Computed values

According to PBEsol on r2SCAN geometries, interstitial In in amorphous WN (initially placed in the largest voids and relaxed, averaged over sites) (remark: the same calculation in r2SCAN missed its lab check; a learned potential made the glass; the glass settled further at some sites; an estimate, as the glass settled further at some sites; other atoms move most in some hops; single hops understate the barrier to diffusion) has an E_sol at the TS of the minimum-barrier hop (vs. bulk In) of 3.80 eV.
According to r2SCAN+rVV10, polar orthorhombic (Pca21) HfO2 with Ba on 6.25% of the cation sites and Ta on 12.5% of the cation sites (no applied stress, one quasirandom Hf26Ta4Ba2O64 supercell, lowest-energy route found for polarity inversion of 32 f.u., path unconstrained) (remark: not checked against measurements) has an energy barrier for polarization reversal of 24.5 meV per formula unit.
According to rev-vdW-DF2, SiH2CH3 on the Si-terminated CoSi2(111) surface bearing 1.3 N,N′-diisopropylacetamidinate ligands per nm² (1.49 nm² cell, iPr-amd: N,N'-diisopropylacetamidinate) (remark: this method missed its lab check on clean surfaces; the clean surface's cell may differ in width) has a coverage-induced change in adsorption energy from the clean surface (positive if weaker) of 0.23 eV.
At the HSE06 on r2SCAN geometries level, an In atom (neighbours O at 2.09, 2.10, 2.12 and 2.14 Å; nearest metal Ga at 3.00 Å; 2.56 Å from the defect) at an O vacancy with one H 3.9 Å away (charge 0; as H on metal; the missing O was bonded to 1 In and 2 Ga; the metals nearest to the vacant site are Ga at 1.4 Å, In at 2.2 Å, In at 2.5 Å, In at 2.6 Å and In at 3.6 Å) in amorphous indium gallium oxide with an atomic In:Ga ratio of 3:1 (remark: not checked against measurements; a learned potential made the glass; this method's Ga and In couplings were 30 to 70% too small in two measured radicals; the isotropic part lacks core polarization; this form is never the stable one in HSE06) shows a Fermi contact term for ¹¹⁵In of 275 MHz, a ¹¹⁵In hyperfine interaction along the principal axis of weakest coupling of 255 MHz, a ¹¹⁵In A-tensor principal value (middle by absolute value) of 255 MHz and a ¹¹⁵In A-tensor principal value (largest by absolute value) of 314 MHz.
At the r²SCAN level, hydrogen interstitial (H_i) in amorphous SnO2 (q = +1, O–H group with O–Sn = 2.08, 2.16 Å and H···O = 2.01 Å to the next O) (remark: a learned potential made the glass; this method's wavenumbers just missed their lab check) shows a harmonic O–H stretch wavenumber of 3557 cm^-1, an O–H bond distance of 0.976 Å and a Bader charge of the hydrogen atom of 0.62 e.
According to r²SCAN, Be in solid solution in pentatitanium trisilicide (Ti5Si3) (space group P63/mcm) (chemical-potential range limited by precipitation of the pure elements or by vacancies forming spontaneously, without other compounds as competing phases) (remark: not checked against measurements) has a Q_int (equilibrium, Ti-rich, from the most stable site) of 2.45 eV and a Q_int (equilibrium, Si-rich, from the most stable site) of 1.69 eV.
According to r²SCAN, polar orthorhombic (Pca21) HfO2 with Y on 6.25% of the cation sites and W on 3.12% of the cation sites (σ = 0, single SQS configuration, Hf29Y2WO64) (remark: not checked against measurements) has a cell length a of 5.260 Å, a unit-cell dimension along the b axis of 5.046 Å and a lattice constant c of 5.074 Å.
At the r2SCAN+rVV10 on r2SCAN geometries level, the recoil ejection of MoBr from the surface of initially clean Mo(110) with 4.8 Br atoms added per nm² (kick along the outward normal to the group MoBr as a whole with ligands that it shared with its neighbours, which has 10 Mo-Mo and 2 Br-Mo bonds to the surface and whose Mo lies 2.13 Å below the highest atom, 0.84 nm² cell at 0 K) (remark: the same calculation in r2SCAN missed its lab check on differences between elements' cohesive energies) shows a frozen-fragment dissociation energy for loss of neutral MoBr of 9.04 eV.
At the harmonic transition-state theory on r2SCAN+rVV10//rev-vdW-DF2 level, AlCl2(ads) → AlCl(ads) + Cl(ads) on Al-terminated NiAl(100) (remark: the same calculation in rev-vdW-DF2 missed its lab check on barriers) shows a log10(k_f/s⁻¹) at 200 °C of 10.8, a log10(k_f/s⁻¹) at 300 °C of 11.1, a log10(k_f/s⁻¹) at 400 °C of 11.4 and a log10(k_rev/s⁻¹) at 300 °C, per site at unit coverages of 5.6.
According to a mean-field microkinetic model on RPBE//rev-vdW-DF2 (worse than guessing on published processes), thermal ALD of Co on Co(0001) from Co(iPr-amd)2, then NH3 (doses: 10 Pa for 2 s then 100 Pa for 10 s, with 5 s purges, iPr-amd: N,N'-diisopropylacetamidinate) (remark: this model missed its lab check; the precursor already loosens a ligand as it lands; the model has no sink for the precursor's carbon, so any that stays limits growth; the precursor may be bound too weakly, as this method favours another spin; saturation is unsure, as dense layers rebuild the surface; no growth of Co; that may be false, as this functional puts deposition too far uphill) has a net number of Co atoms deposited per unit area per cycle at 100 °C of 0.00 atoms/nm², a net number of Co atoms deposited per unit area per cycle at 200 °C of 0.00 atoms/nm², a net number of Co atoms deposited per unit area per cycle at 300 °C of 0.00 atoms/nm² and a net number of Co atoms deposited per unit area per cycle at 400 °C of 0.00 atoms/nm².
According to r²SCAN, Au_Ti in tetragonal strontium titanate (space group I4/mcm) (N↑ − N↓ equivalent to 1 μB at q = 0 and 0 μB at q = -1) (remark: one charge is never the lowest (negative U); depends on the cell's size; may include a distortion of the host itself; such energies were too low in their lab check) has a vertical electron photoionization energy of the defect in charge state -1 of 1.99 eV and a vertical emission energy for radiative hole capture at charge state -1 of 0.32 eV.
At the PBEsol + Landauer transport level, O at the (221)[1-10] Σ9 STGB of fcc Ir (substitutional (Ir replaced), solute loading 1.13 atoms per nm²) (remark: the same calculation in r2SCAN missed its lab check on pure metals' clean boundaries; may not be converged) shows a Δγ_GB (specific resistance change from the clean GB) of 0.051 fΩ m², an AR of 0.661 fΩ m², an average reflection probability R of 56.6 % and an area-normalised Landauer conductance, G/A of 0.8569 ×10¹⁵ S/m².
At the ωB97M-V//ωB97X-D3(BJ) (ωB97X-V for some structures) level, the homogeneous gas-phase protolytic reaction between WH2(O)Cl2 and H2 producing WH3(O)Cl and HCl (remark: this method missed its lab check on activation energies) shows an enthalpic barrier at 298 K from infinitely separated reactants along the singlet reaction path of 109.3 kJ mol⁻¹.
According to r²SCAN, O_i near the a-Al2O3/a-InGaZnO4 interface (6.0 Å into amorphous InGaZnO4 from interface 2, bonded to 2 O at charge +2 and to 1 Ga + 3 In + 1 Zn at charge -2) (remark: one site in one model; shallow levels aren't counted; includes a wider rearrangement of the stack; the defect moves or rebonds away from this site) has a most stable defect charge state with the Fermi energy at the amorphous InGaZnO4 valence-band edge of 2 e and a q(E_F = E_CBM), a-InGaZnO4 of -2 e.
According to r²SCAN, the Si_B-Va_B complex in boron nitride (BN) (space group F-43m) (charge 0, Cs symmetry, atom: the defect's Si, with 4 N as neighbours) has a largest principal self-force constant with all other atoms frozen of 56.3 eV/Å², a self-force constant along the middle principal axis with the rest of the lattice frozen of 46.8 eV/Å² and an on-site force constant along the softest direction (all other atoms fixed) of 38.7 eV/Å².
At the PBE0-D3(BJ)//ωB97X-D3(BJ) level, the product complex of the gas-phase ligand exchange Ir(acac)(cod) + SiH3N(CH3)2 → Ir(N(CH3)2)(cod) + SiH3OC(CH3)(CHC(CH3)(O)) (singlet; acac: acetylacetonate, cod: 1,5-cyclooctadiene) (remark: not checked against measurements) shows a relative enthalpy ΔH at 298 K (isolated reactants taken as zero) of -52.3 kJ mol⁻¹.
At the RPBE on r2SCAN geometries level, the recoil ejection of HCl from the surface of reconstructed OH-terminated amorphous SiO2 after addition of HCl at 0.7 per nm² (centre-of-mass kick of HCl away from the surface along its normal, not covalently bonded, Cl lying 0.22 Å below the highest atom, 1.45 nm² cell, 0 K) (remark: not checked against measurements; a learned potential made the glass) shows a frozen-fragment dissociation energy for loss of neutral HCl of 0.29 eV.
According to DD-r2SCAN, Cu_Si in β-silicon carbide (N↑ − N↓ equivalent to 3 μB at q = 0 and 2 μB at q = -1) (remark: the spin is unsure; such values missed their lab check) has an emission FWHM at 0 K for hole capture in charge state -1 of 0.32 eV.
At the transition-state theory with Eckart tunneling on ωB97M-V//ωB97X-D3(BJ) level, the gas-phase reaction MoCp2 + SiF(OH)(OSiH3)2 → MoH(OSiF(OSiH3)2)Cp2 (second reactant: a molecular model of a silanol beside a fluoride; surface modeled: silica) (remark: not checked against measurements; needs a change of spin, so may be far slower; another path, which needs no crossing of spins, may set the rate) shows a decadic logarithm of the fraction of reactive collisions for the singlet pathway in the infinite-pressure limit at 100 °C of -11.4, a decadic logarithm of the fraction of reactive collisions for the singlet pathway in the infinite-pressure limit at 200 °C of -10.8, a decadic logarithm of the fraction of reactive collisions for the singlet pathway in the infinite-pressure limit at 300 °C of -10.3 and a decadic logarithm of the fraction of reactive collisions for the singlet pathway in the infinite-pressure limit at 400 °C of -9.9.
According to PBE0-D3(BJ)/SMD//B3LYP-D4, the Si–H bond-breaking reaction of the model silicon cluster Si(SiH3)F2-H with NH2O⁻ in water (microsolvated by 3 extra waters, 1 mol/L etchant, associative route, not the most favorable path found) (remark: this method missed its lab check; rough, as a constrained structure stands in for a saddle) has an overall free-energy barrier ΔG‡ (25 °C, largest climb from the reactants or any earlier minimum) of 52.2 kJ mol⁻¹.
At the r2SCAN molecular dynamics level, the Al primary knock-on atom (PKA) in aluminum arsenide (AlAs) (space group F-43m) (single 11.9 eV recoil event in a 144-atom cell at 0 K, 4-fold As coordination, launched ~3° from [110] and 38° from the vector to a bonded neighbour, initial line of flight passing 0.2 Å from the Al atom 4.0 Å ahead) shows a primary knock-on atom (PKA) kinetic energy E_k at a simulation time of 37.33 fs of 4.48 eV, a primary knock-on atom (PKA) kinetic energy E_k at a simulation time of 53.33 fs of 2.00 eV, a primary knock-on atom (PKA) kinetic energy E_k at a simulation time of 82.07 fs of 0.78 eV, a primary knock-on atom (PKA) kinetic energy E_k at a simulation time of 120.8 fs of 0.83 eV, a primary knock-on atom (PKA) kinetic energy E_k at a simulation time of 183.79 fs of 0.28 eV and a primary knock-on atom (PKA) kinetic energy E_k at a simulation time of 271.44 fs of 0.02 eV.
At the ωB97M-V/SMD//B3LYP-D4 level, the aqueous oxidation of the Si-H bond of SiH(GeH3)2-H (a cluster model of SiGe) by H2O2 (3 further explicit waters, etchant at 1 mol/L, an alternative to the lowest path found, one-step oxidation) (remark: this method missed its lab check) shows an overall free-energy barrier ΔG‡ (25 °C, largest climb from the reactants or any earlier minimum) of 147.4 kJ mol⁻¹.
According to r²SCAN, Ag migration by the vacancy mechanism in Ta (space group Im-3m) (path: the lowest for long-range travel, on Ta's site, paired with a vacancy of Ta) (remark: the same calculation in PBEsol missed its lab check) has a pressure derivative of the migration barrier, dE_m/dP of 1.6 Å³, a minimum ∂E_m/∂ε_biax over orientations, (110) plane, tensile strain positive of -54 meV/%, a strain derivative of the migration barrier for biaxial strain in the (110) plane (tensile positive), maximum over orientations of 15 meV/% and a change in migration barrier per unit tensile strain, uniaxial stress along [100] of -5 meV/%.
According to DD-PBE0 on HSE06 geometries, Bi on Y's site in cubic Y2O3 (space group Ia-3) (charge -3, spin 1/2, on the Y site with 6 O at a mean 2.28 Å, about C1 symmetry, nucleus: Bi with 2 O at 2.36 to 2.41 Å, part of the defect and with the most spin) (remark: this charge is never the stable one) has a Voronoi atomic spin population ρ of 0.489 electrons.